Calculated properties

clean (100) surface of TiN, Mo(CO)6 adsorbed on a full inhibitor layer of butanethiol (bound by BuSH → C4H9S* + ½ H2; 5.6 per nm²), surface cell area 1.78 nm², p = 10 Pa
functional: transition-state theory on optB88-vdW//r²SCAN+rVV10
remark: not checked against measurements; its electronic state is in doubt; the reference layer relaxed to a lower form; with estimated vibrations
base-10 logarithm of the equilibrium fractional coverage of the intact adsorbate at 250 °C, without reactions: -9.3

amorphous HfO<sub>2</sub> with 6.7 OH per nm² after the reaction O-H* + MoCp2H2 → O-MoH(C<sub>5</sub>H<sub>5</sub>)<sub>2</sub>* + H<sub>2</sub>, H2 adsorbed, surface cell area 1.19 nm², p = 10 Pa
functional: transition-state theory on optB88-vdW//r²SCAN+rVV10
remark: not checked against measurements; one patch of a glass that a learned potential made; the reference surface relaxed to a lower form
base-10 logarithm of the equilibrium fractional coverage of the intact adsorbate at 250 °C, without reactions: -7.6

bare Cu(111), (1-ethyl-1,4-cyclohexadiene)(ethylbenzene)ruthenium adsorbed on a full inhibitor layer of acetic acid (bound by AcOH → C2H3O2* + ½ H2; 6.7 per nm²), less one molecule per cell,, 1.48 nm² cell, gas at 10 Pa
functional: transition-state theory on rev-vdW-DF2//r²SCAN+rVV10
remark: not checked against measurements; with estimated vibrations
base-10 logarithm of the equilibrium fractional coverage of the intact adsorbate at 250 °C, without reactions: -10.5

bare W(110) surface, H2 adsorbed on a full inhibitor layer of 1-hexyne (bound by BuCCH → C6H9* + ½ H2; 5.4 per nm²), surface cell area 1.48 nm², p = 10 Pa
functional: transition-state theory on rev-vdW-DF2//r²SCAN+rVV10
remark: r2SCAN+rVV10 missed its lab check on layers' densities and losses
base-10 logarithm of the equilibrium fractional coverage of the intact adsorbate at 250 °C, without reactions: -9.4

methylated amorphous SiO<sub>2</sub> as a model for SiOCH, with 2.8 Si–CH<sub>3</sub> nm⁻² and 1.4 OH nm⁻², bis(1-dimethylamino-2-propoxo)copper adsorbed on a full inhibitor layer of (dimethylamino)trimethylsilane (bound by SiMe3(NMe2) + H* → SiC3H9* + C2H7N; 0.7 per nm²), surface cell area 1.45 nm², p = 10 Pa
functional: transition-state theory on r²SCAN+rVV10
remark: not checked against measurements; one patch of a glass that a learned potential made; the slab may have a lower form; with estimated vibrations
base-10 logarithm of the equilibrium fractional coverage of the intact adsorbate at 250 °C, without reactions: -7.5

bare Ru(0001) surface, bis(ethylcyclopentadienyl)manganese adsorbed, surface cell area 1.01 nm², p = 10 Pa
functional: transition-state theory on rev-vdW-DF2//r²SCAN+rVV10
remark: this method missed its lab check on desorption; crowded by its periodic images; the adsorbed molecule has a nearly broken bond; the gas's spin state is unsure
base-10 logarithm of the equilibrium fractional coverage of the intact adsorbate at 250 °C, without reactions: 0.0